Computed values

bare (111) surface of cubic bixbyite In$_{2}$O$_{3}$, Si atom (in F3Si; bonded to 3 F, and to O of the surface) of reacted SiF4 (split into F3Si (on O) and F (on In)), coverage 0.56 per nm² by HSE06 ΔSCF on r2SCAN+rVV10 geometries (remark: not checked against measurements; other products may be lower) => Si 2p3/2 core-level shift with respect to Si bound to 4 F atoms in gaseous SiF$_{4}$ -2.93 eV
SiH$_{3}$CH$_{3}$ adsorbed on the F-precovered Si-terminated C54-TiSi$_{2}$(111) surface (15.4 F/nm²), 1.36 nm² cell by rev-vdW-DF2 (remark: the surface itself rearranges; the layer rearranges into a lower form than its reference; the layer has a lower arrangement that the search missed; may include a further rebuilding of the surface) => net Bader charge of the adsorbate 0.03 e, adsorption-induced work function shift Δφ -0.02 eV, maximum harmonic vibrational wavenumber of the adsorbate 3040 1/cm
gaseous MgCp(SH), name: (cyclopentadienyl)(sulfanyl)magnesium by G0W0@ωB97X-D3(BJ)//ωB97X-D3(BJ) (remark: not checked against measurements) => vertical ionization energy from occupied level 2 (counted from the HOMO, degenerate levels as one) 9.2 eV, vertical ionization energy from occupied level 3 (counted from the HOMO, degenerate levels as one) 9.4 eV, vertical ionization energy from occupied level 4 (counted from the HOMO, degenerate levels as one) 10.2 eV, vertical ionization energy from occupied level 5 (counted from the HOMO, degenerate levels as one) 13.2 eV, vertical ionization energy from occupied level 6 (counted from the HOMO, degenerate levels as one) 13.4 eV, vertical ionization energy from occupied level 7 (counted from the HOMO, degenerate levels as one) 13.9 eV
reactant complex of the gas-phase reaction Hf(CH3O)(MeCp)2(CH3) + Si(O)(OSiH3)2 → Hf(OSi(OSiH3)2(cyclo[C(CH3)CHCHCHCH]))(CH3O)(MeCp)(CH3), singlet; second reactant: a molecular model of a silanone, which is an Si=O; surface modeled: silica by ωB97X-D3(BJ) => entropy relative to the separated reactants at 298 K and 1 bar -196.4 J/(mol K), net charge of the first reactant fragment from Hirshfeld population analysis 0.06 e
reaction AlH3(N(CH3)3)* → AlH3* + N(CH3)3* on Al-terminated Al3Ta(110) precovered with 17.9 Ta per nm², 1.4 nm² cell by harmonic transition-state theory on RPBE//rev-vdW-DF2 (remark: a bond is so stretched that an adsorbate may be little more than its pieces; an adsorbed state may be short-lived; it may split as it lands; may be too fast, as any rise to the separated fragments isn't counted; further bonds break past the saddle) => 200 °C forward rate constant, log10(k/s⁻¹) 4.2, 300 °C forward rate constant, log10(k/s⁻¹) 5.8, 400 °C forward rate constant, log10(k/s⁻¹) 6.9
amorphous gallium-zinc oxide (5:1 Ga:Zn), Zn atom (bonded to 4 O at 1.95 to 2.02 Å), defect-free, quenched sample 8 by r2SCAN with semicore states (remark: such values missed their lab check; a learned potential made the glass) => ⁶⁷Zn NQCC (C_Q) -8.9 MHz
amorphous InGaZnO_x (In/Ga/Zn molar ratio 2/1/3), In atom (with a share of the trapped electrons; neighbours O at 2.08, 2.22, 2.26, 2.45 and 2.46 Å; nearest metal Zn at 2.58 Å; 4.91 Å from the defect) at interstitial H (charge -1; as a hydroxyl; nearest metals Zn at 2.4 Å, Ga at 2.4 Å, Zn at 2.4 Å, Zn at 2.7 Å and Ga at 3.1 Å) by HSE06 on r2SCAN geometries (remark: such values missed their lab check, which had only other elements; a learned potential made the glass; it may ionize in a larger cell; metals trap two of the electrons, and in HSE06 such forms are almost never as stable as charge +1) => ¹¹⁵In quadrupolar coupling constant C_Q -449 MHz, quadrupole asymmetry parameter η 0.78
gaseous BHCl, name: chlorohydridoboron by binary-encounter-Bethe (BEB) theory on G0W0 levels//ωB97X-D3(BJ) (remark: not checked against measurements) => electron ionization (EI) cross-section peak energy 66 eV
bare (110)-oriented tungsten surface, surface W atom (bonded to 10 W, and to F of the adsorbate; 0.1 Å above the adsorbate-free surface's top heavy atom; one of 4 alike) beside reacted CF3 (split into CF (on W) and 2 × F (on W)), coverage 0.88 per nm² by PBEsol ΔSCF on r2SCAN+rVV10 geometries (remark: its lab check passed, but had no case like this; other products may be lower) => W 4f7/2 binding energy (referenced to the Fermi level, calibrated to one measured line) 31.41 eV, W 4f7/2 CLS relative to the substrate component 0.02 eV
the aqueous cleavage of the Ge-O bond of Ge(GeH3)(OH)2-OGeH3 (a cluster model of germanium's native oxide) by water, 3 further explicit waters, in pure water, associative path by LC-ωPBE-D3(BJ)/SMD//B3LYP-D4 (remark: this method missed its lab check) => G(reactant complex) − G(separated reactants) at 25 °C 17.4 kJ/mol, free energy of activation from the separated reactants to the first transition state at 25 °C (Ge–O bond formation with 2 hydrogen transfers) 91.6 kJ/mol, relative Gibbs energy of the intermediate adduct (25 °C, separated reactants taken as zero) 44.3 kJ/mol, G(product complex) − G(separated reactants) at 25 °C 21.6 kJ/mol
Cu at the Σ9 (221)[1-10] symmetric tilt grain boundary in bcc Mo, substituting for Mo, 1.12 solute atoms per nm² by PBEsol + Landauer transport (remark: the same calculation in r2SCAN missed its lab check on pure metals' clean boundaries; may not be converged) => segregation-induced change in GB specific resistance -0.030 fΩ m², specific resistance 0.816 fΩ m², mean electron reflectivity 50.2 %, Landauer conductance per unit cross-sectional area 0.6158 ×10¹⁵ S/m²
aluminum nitride (P6$_{3}$mc, no. 186), Al-site Be at an a+c mixed threading dislocation (TMD), Burgers vector 1/3⟨11-23⟩, line along [0001], glide plane (1-100), lowest core structure found, one defect per 10.0 Å of line by HSE06 on r2SCAN geometries (remark: not checked against measurements) => lowest-formation-energy charge state in the dislocation core, E$_{F}$ at midgap -1 e, most stable charge state in the bulk with the Fermi level at mid-gap -1 e, Fermi level above the bulk VBM at which the defect at the core changes between charge states 0 and -1 1.62 eV, bulk defect level (0/-1) above E$_{v}$ 1.00 eV
elementary step CH$_{3}$CH* + * → CH$_{3}$* + CH* on Al-terminated NiAl(100) by harmonic transition-state theory on optB88-vdW//rev-vdW-DF2 (remark: the same calculation in rev-vdW-DF2 missed its lab check on barriers) => 200 °C forward rate constant, log10(k/s⁻¹) -6.6, 300 °C forward rate constant, log10(k/s⁻¹) -3.1, 400 °C forward rate constant, log10(k/s⁻¹) -0.6, log10 of the backward rate constant in site⁻¹ s⁻¹ at 300 °C and unit coverages -8.9
intermediate in the aqueous oxidation of the Si-Sb bond of SiF3-SbH2 (a cluster model of antimony-doped silicon) by HO2⁻, 3 further explicit waters, etchant at 1 mol/L, multistep oxidation; at this point: adduct by ωB97M-V/SMD//B3LYP-D4 => Wiberg bond index (WBI) for the Si-Sb bond to the departing group 0.86, IAO charge on the central Si atom 1.64 e, IAO-derived partial atomic charge on the Sb being displaced 0.09 e, Wiberg bond index of the newly formed Si–O bond 0.56
amorphous InGaZnO_x (In/Ga/Zn molar ratio 1/4/1), O atom (bonded to 1 In, 1 Ga and 1 Zn; 2.67 Å from the defect) at an O vacancy holding one H (charge -1; as H on metal; the missing O was bonded to 3 Ga; nearest metals Ga at 1.6 Å, Ga at 1.7 Å, Ga at 2.1 Å, Ga at 3.4 Å and Ga at 3.5 Å) by HSE06 on r2SCAN geometries (remark: such values missed their lab check; a learned potential made the glass; metals trap two of the electrons, and in HSE06 such forms are almost never as stable as charge +1) => electric quadrupole coupling constant C_Q of the O-17 nucleus 5.53 MHz
the aqueous oxidation of the Si-H bond of SiH(NH2)2-H (a cluster model of hydrogen-rich nitride or polysilazane) by HO2⁻, 3 further explicit waters, etchant at 1 mol/L, multistep oxidation by LC-ωPBE-D3(BJ)/SMD//B3LYP-D4 (remark: this method missed its lab check; the change with temperature is unreliable; probably overstates the barrier, as another protonated group would leave first) => common logarithm of the transition-state theory (TST) rate per bond per second in 1 molar etchant at 80 °C -1.0
IrCl(CO)$_{3}$(ads) → IrCl(CO)$_{2}$(ads) + CO(ads) on Si-covered Ir(111), initial Si coverage 7.8 atoms nm⁻², 1.03 nm² cell by RPBE//rev-vdW-DF2 (remark: the barrier may be far too high, as the path may not begin at the reactant's lowest pose; only an estimate, as no saddle converged) => transition-state level on the energy profile, with the gas-phase reactant as zero -0.30 eV, change in transition-state energy from the clean surface, with both energies relative to the gas 1.23 eV
α-Al$_{2}$O$_{3}$(0001) (hydroxylated, bridging OH: 15.3 nm⁻²), band of the rock of CH3 bonded to Si (the 3rd highest in wavenumber of 3 such; one mode per cell) at the reacting site after the step O-H* + O-SiMe2(NMe2)* → (O)2SiMe2* + HNMe2 (earlier: SiMe2(NMe2)2 binds at O-H and loses NMe2 as HNMe2), 1.4 nm² cell by PBEsol (remark: such values missed their lab check in r2SCAN+rVV10; the product may have lower forms) => harmonic vibrational wavenumber ν̃ 672 1/cm
dimolybdenum nitride (I4$_{1}$/amd, no. 141), suspended (101)-oriented film, 1.12 nm in thickness,, 18 atomic layers, both faces Mo-terminated and cut 0.94 Å above the next Mo/N layer, 300 K, current along [010], by projection on atomic spheres by r²SCAN => ballistic conductance projected onto layer 7 from the top (Mo), normalised to the total 9.2 %, ballistic conductance projected onto layer 8 from the top (Mo), normalised to the total 6.6 %, ballistic conductance projected onto layer 9 from the top (N), normalised to the total 1.0 %
bare Pd(111), C atom (bonded to 3 H and N; one of 6 alike) of intact adsorbed HfCp(NMe2)3, coverage 0.95 per nm² by PBEsol ΔSCF on r2SCAN+rVV10 geometries (remark: its lab check passed, but had no case like this) => C 1s binding energy (referenced to the Fermi level, calibrated to one measured line) 285.23 eV
ferroelectric orthorhombic hafnia, C-Ti pair (C$_{O}$–Ti$_{Hf}$), charge +2, at a 3-fold site of O, C1 symmetry, local vibrational mode: the only one by RPBE at r2SCAN's lattice (remark: its lab check passed, but had no case like this) => ω$_{harm}$ 940 1/cm
pristine Cu$_{2}$O (111) facet, N atom (in C8H21N2Si; bonded to H, C and Si, and to Cu of the surface) of reacted SiH2(NHtBu)2 (split into C8H21N2Si (on Cu and O) and OH (with O from the slab, with no bond to the surface)), coverage 0.81 per nm² by r2SCAN+rVV10 (remark: another termination may be more stable; the surface is metastable, as it has a lower form; includes a rearrangement of the slab; other products may be lower) => d(N–H) 1.03 Å, d(N–C) 1.53 Å, d(N–Si) 1.81 Å, interatomic distance of the N-Cu bond (adsorbate to substrate) 1.99 Å, height above the topmost non-hydrogen atom of the adsorbate-free surface 1.6 Å
monoclinic ZrO2 (P21/c), Si on Zr's site next to Si on Zr's site, charge -1, spin 1/2, about C1 symmetry, nucleus: Zr with 7 O at 2.02 to 2.29 Å, 3.26 Å from the atom with the most spin by HSE06 (remark: this charge is never the stable one) => spin-up minus spin-down electron count in the atom's Voronoi cell 0.113 electrons, l = 0 projected spin population in the atom's PAW sphere 0.007 electrons, d-orbital spin population in the atom's PAW sphere 0.079 electrons
cubic Y2O3 (Ia-3), Al on Y's site next to N on O's site, charge +2, spin 1/2, on the Y site with 6 O at a mean 2.28 Å, about C1 symmetry, nucleus: Y with 6 O at 2.19 to 2.44 Å, 3.35 Å from the atom with the most spin by r2SCAN on HSE06 geometries (remark: the isotropic part lacks core polarization) => A$_{iso}$(⁸⁹Y) -6.96 MHz, ⁸⁹Y dipolar hyperfine coupling constant T (A∥ = A$_{iso}$ + 2T) -0.95 MHz